Task: estimate the r2SCAN result for HgCdSTe (space group Pmm2, orthorhombic).
Answer: volume 30 Å³/atom

Q: What does PET-OMat-S (machine-learned potential) give for ZrHgCu₂Se₂Te₂ (space group Fmm2, orthorhombic) (+1% biaxial strain parallel to (100))?
A: The volume is 28 Å³/atom.